Calculated properties

the gas-phase silylation ZrCl4 + Si2Cl6 → Zr(SiCl3)Cl3 + SiCl4 was studied in ωB97M-V//ωB97X-D3(BJ) (remark: not checked against measurements), where its singlet TS enthalpy relative to isolated reactants (T = 298 K) equals 172.1 kJ/mol. Within ωB97M-V//ωB97X-D3(BJ), the gas-phase reaction HfCp2Cl2 + Si(NH2)4 → Hf(NH2)CpCl2 + Si(NH2)3(cyclo[CHCHCHCHCH]) (second reactant: a molecular model of an amino group; surface modeled: silicon nitride) (remark: another of the model's groups binds in the highest saddle, which may lie too low) is found to have an Eckart-barrier tunneling enhancement factor at the highest saddle point at 100 °C of 1, an Eckart-barrier tunneling enhancement factor at the highest saddle point at 200 °C of 1, an Eckart-barrier tunneling enhancement factor at the highest saddle point at 300 °C of 1 and an Eckart-barrier tunneling enhancement factor at the highest saddle point at 400 °C of 1. A Mg-for-Si substitution next to a Sc-for-Si substitution in 4H-SiC (4H polytype, charge -1, spin 1, on the hexagonal site of Si and the quasi-cubic site of Si, about C1 symmetry, nucleus: Mg with 4 C at 2.06 to 2.14 Å, part of the defect, 2.09 Å from the atom with the most spin) was studied in DFT-HSE06 (remark: the ground state is unsure; the isotropic part lacks core polarization), where its isotropic part of the ²⁵Mg hyperfine tensor equals 5.74 MHz and its ²⁵Mg axial hyperfine parameter b (A∥ = a + 2b) equals -1.60 MHz. A Zn atom (neighbours O at 1.95, 1.96 and 1.96 Å; nearest metal Ga at 2.89 Å; 1.72 Å from the defect) at an O vacancy with one H 3.6 Å away (charge 0; as H on metal; the missing O was bonded to 3 In and 1 Ga; the metals nearest to the vacant site are Zn at 1.7 Å, Ga at 1.8 Å, In at 2.5 Å, Zn at 2.9 Å and Zn at 3.5 Å) in amorphous InGaZnO_x (In/Ga/Zn molar ratio 3/1/2) was studied in HSE06 on r2SCAN geometries (remark: a learned potential made the glass; this form is never the stable one in HSE06), where its s-channel spin population in the atom's projector augmented-wave sphere equals 0.038 electrons, its l = 1 projected spin population in the atom's PAW augmentation sphere equals 0.043 electrons and its d-orbital spin population in the atom's PAW sphere equals 0.008 electrons. An O atom (bonded to 4 In at 2.14 to 2.24 Å) in amorphous InGaZnO_x (In/Ga/Zn molar ratio 3/1/1) (quenched sample no. 6, free of defects) was studied in r2SCAN with semicore states (remark: such values missed their lab check; a learned potential made the glass), where its electric quadrupole coupling constant C_Q of the O-17 nucleus equals -1.72 MHz. Within DD-r2SCAN, a substitutional Bi impurity next to the N interstitial in Si (minimum-energy configuration at every charge state) is found to have a lowest principal value of the force dipole tensor at defect charge q = +2, Fermi level at the top of the valence band (positive when it dilates the crystal) of 2.1 eV, an intermediate principal value of the elastic dipole tensor (positive = expansive) for charge state +2, Fermi level at the VBM of 15.8 eV and a maximum eigenvalue of the elastic dipole tensor Pij for q = +2 and EF = E_VBM (positive = expansive) of 23.9 eV. The reaction Sn* + 4 F* + 2 N2H4(g) → Sn vacancy + SnF4(N2H4)2(g) at a top Sn atom (originally bonded to 6 F) on SnF4(001) (1.65 nm² cell) was studied in HSE06-D3(BJ)//r2SCAN+rVV10 (remark: not checked against measurements), where its ΔE_overall per atom removed equals 1.48 eV. Within a mean-field microkinetic model on optB88-vdW//rev-vdW-DF2 (worse than guessing on published processes), thermal ALD of RuSi on Ru/Si-terminated CsCl-type RuSi(110) from RuH2(PF3)4, then SiH3N(CH3)2 (doses: 10 Pa for 2 s then 100 Pa for 10 s, with 5 s purges) (remark: this model missed its lab check; growth from the precursor alone may be false; saturation is unsure, as dense layers rebuild the surface; no growth of RuSi, with solid C favoured; that may be false, as this functional puts deposition too far uphill) is found to have a net GPC (Ru, 200 °C) of 0.074 atoms/nm² and a net GPC (Si, 200 °C) of 0.11 atoms/nm². Within HSE06 (partly with r2SCAN force constants) + T-matrix and Boltzmann transport, a substitutional Ir impurity in Ge (defects of charge -1 at 1 × 10²⁰ cm⁻³, no scattering by free electrons or holes) (remark: the same calculation in r2SCAN missed its lab check on dopants that give free carriers; rough, as its electronic state depends on the k-points; rough, as an atom is too loosely held to be harmonic; the force constants are rough) is found to have a LTC at room temperature with the defect modelled solely by its mass difference ΔM of 43.8 W/mK and a lattice thermal conductivity at room temperature with defect scattering from force-constant changes only of 22.1 W/mK. A Te-for-As substitution next to a vacant Ga site in GaAs (charge 0, spin 1, about C3v symmetry, nucleus: As with 3 Ga at 2.44 to 2.46 Å, with the most spin, mean of 3 alike) was studied in DFT-HSE06 (remark: the ground state is unsure; probably depends on the cell's size), where its spin density integrated over the atom's Voronoi cell equals 0.366 electrons, its net s-electron spin within the atom's projector augmented-wave sphere equals 0.019 electrons and its local p-channel spin population (PAW-sphere projection) equals 0.185 electrons. the reactant complex of the gas-phase abstraction Nb((CH3)3CN)(N(CH3)2)3 + OH → Nb(CH3C(CH2)(CH3)N)(N(CH3)2)3 + H2O (spin multiplicity 2) was studied in PW6B95-D3(BJ)//ωB97X-D3(BJ) (remark: not checked against measurements), where its ΔH_298 with respect to the isolated reactants equals -205.3 kJ/mol. Within ωB97M-V//r2SCAN+rVV10, GaMe3 adsorbed on chlorinated α-Al2O3(0001), with 5.1 terminal Cl and 5.1 bridging OH per nm² (associative (non-dissociative) adsorption at 0.73 nm⁻²) (remark: not checked against measurements) is found to have an E_ads (negative for stable adsorption) of -0.47 eV. An O atom (bonded to 1 In and 2 Ga; 3.54 Å from the defect) at interstitial H (charge +1; as a hydroxyl; nearest metals Ga at 2.4 Å, Ga at 2.6 Å, Ga at 2.9 Å, Ga at 2.9 Å and In at 3.1 Å) in amorphous oxide of In and Ga in the atomic ratio 1:5 was studied in DFT-r2SCAN (remark: such values missed their lab check; a learned potential made the glass; includes a lasting rearrangement of the glass), where its electric quadrupole coupling constant C_Q of the O-17 nucleus equals 2.24 MHz and its ηQ equals 0.79. Within r2SCAN on r2SCAN+rVV10 geometries, a C atom (bonded to 3 H and C) of intact adsorbed HNEtMe on Ru(0001) with one hcp-bound O atom per four top-layer Ru atoms (2×2 periodicity) (adsorbate coverage of 0.99 per nm²) is found to have a ground-state Bader charge of C of 0.03 e. the third transition state in the aqueous oxidation of the Si-Ge bond of Si(OH)2-Ge on an edge of a ten-atom cage cut from silicon and capped with H, as on a (100) face, with Si elsewhere (a cluster model of SiGe) by H2O2 (3 further explicit waters, etchant at 1 mol/L, multistep oxidation; at this point: Ge-O forms, Si-Ge breaks, O-O breaks and 3 H transfers) was studied in ωB97M-V/SMD//B3LYP-D4, where its WBI of the Si–Ge bond to the leaving group equals 0.60, its IAO atomic charge at the Si centre equals 1.30 e and its net atomic charge of the leaving Ge from IAO population analysis equals -0.17 e. Within PBE0-D3(BJ)/SMD//B3LYP-D4, aqueous-phase scission of the molybdenum–oxygen bond in MoO2(OH)-OMoO2OH (a molecular model for MoO3) by the HF2⁻ ion (pathway with the entering group first bound to the metal, at 1 M etchant with 4 more explicit waters) (remark: this method missed its lab check; the metal has fewer neighbors than in many solids, so may react far more easily than its film; the metal may hold too few waters; ωB97M-V's barriers on metals are below measured ones; forms with a further bridge, which can be much lower, were left out) is found to have an activation free energy at 25 °C (largest rise from the reactants or any earlier minimum) of 27.5 kJ/mol and a per-bond log10 TST rate (rate in s⁻¹) for 1 M etchant at T = 25 °C of 8.0.